Computed values

## P diffusion along the Σ5 (310)[001] symmetric tilt grain boundary in fcc Cu
RPBE results
remark: the same calculation in r2SCAN missed its lab check
excess energy of P on a substitutional site over the most favorable P configuration there: 0.00 eV
relative stability of the P_Cu–V_Cu pair (energy above the most stable P state there): 0.30 eV
E(P interstitial or interstitialcy) − E(most stable P state there): 0.02 eV